Simulation summary

When an F atom (bonded to B) of intact adsorbed BF3 on fluorinated m-HfO2(001) with 7.6 bridging F/nm² (coverage 0.95 × 10¹⁴ cm⁻²) is calculated with r2SCAN+rVV10 (remark: one of several forms of this termination; the surface is metastable, as it has a lower form), the F-B bond distance is 1.33 Å and the vertical position with respect to the top non-H surface atom prior to adsorption is 2.2 Å.